Cd3Mg2S4Te (11-20) surface (#160), 6.3 Å film; PET-OMat-S (machine-learned potential); E_surf: 0.37 J/m2
La-Co-Bi compound La3Co3Bi (#176), (0001) face, 4.2 Å film; r²SCAN; E_surf: 0.92 J/m2
Ru-Rh compound Ru3Rh (#44), (100) face, 5.4 Å film; MACE-MPA-0 (machine-learned potential); E_surf: 2.95 J/m2
Ba2NH (barium nitride hydride) (#164), (11-20) face, 9.6 Å film; GGA-PBEsol; E_surf: 0.62 J/m2
barium copper selenide BaCu2Se2 (#62), (001) face, 21.3 Å film; PET-OMAD-S (machine-learned potential); E_surf: 0.62 J/m2
Cs5HBr4 (100) surface (#139), 10.1 Å film; r²SCAN; E_surf: 0.17 J/m2
ullmannite-type BiIrTe (001) surface, 6.5 Å film; r²SCAN+SOC (remark: doubtful: it includes the strain energy of another functional's geometry); E_surf: 0.79 J/m2
IrPt (I41/amd), (001) surface, 7.8 Å film; LDA (remark: doubtful: it includes the strain energy of another functional's geometry); E_surf: 3.31 J/m2
yttrium palladium boride Y2Pd6B (#166), (0001) face, 9.3 Å film; mBEEF (remark: doubtful: it includes the strain energy of another functional's geometry); E_surf: 1.22 J/m2
strontium copper gallium silicide SrCuGaSi2 (#119), (100) face, 6.4 Å film; GGA-PBEsol; E_surf: 0.88 J/m2
zirconium copper arsenide Zr4CuAs (#124), (101) face, 4.1 Å film; r²SCAN+SOC (remark: doubtful: it includes the strain energy of another functional's geometry); E_surf: 1.63 J/m2
LiUN2 (I41/amd), (001) surface, 16.5 Å film; HSE06 (remark: doubtful: it includes the strain energy of another functional's geometry); E_surf: 0.78 J/m2
YTi2Co2 (I4/mmm), (100) surface, 8.2 Å film; r²SCAN; E_surf: 1.94 J/m2
HfSn2GeO8 (Immm), (001) surface, 10.0 Å film; mBEEF (remark: doubtful: it includes the strain energy of another functional's geometry); E_surf: 1.18 J/m2
tantalum molybdenum nitride Ta3MoN4 (#10), (110) face, 5.0 Å film; MACE-MPA-0 (machine-learned potential); E_surf: 1.97 J/m2
strontium tin sulfide SrSnS2 (#31), (100) face, 10.4 Å film; HSE06 (remark: doubtful: it includes the strain energy of another functional's geometry); E_surf: 0.56 J/m2